Computed values

* V2Co3Sn2 in No. 115: r²SCAN+DMFT at 600 K with a fixed double counting resistivity change with the assumed scattering rate scaled by 0.1 47 %
* Co7Ni in No. 187, double counting: fixed, bands: pbesol, kelvin: 600: PBEsol+DMFT at 600 K with a fixed double counting resistivity change with the assumed scattering rate scaled by 0.1 30 %, DMFT power factor in the paramagnetic state at 600 K 0.5 μW/(cm K²), κ_el (DMFT, PM phase, T = 600 K) 34.0 W/m·K